DFT results

Within revTPSS, Cr3Pt (P63/mmc) is found to have an electronic density of states near the Fermi level (within about 0.2 eV) of 1.175 states/eV per atom.